[PBE] PbSrHf2O6 in I-42m (remark: without LO-TO splitting): maximum zone-center phonon frequency (no LO-TO splitting) = 784 cm^-1
[SCAN] epsilon-bismuth trioxide (remark: doubtful: it includes the strain energy of another functional's geometry): E_form = -1.21 eV atom⁻¹ [observed: Bi2O3 (P21/c): formation enthalpy -577 kJ/mol (298 K)]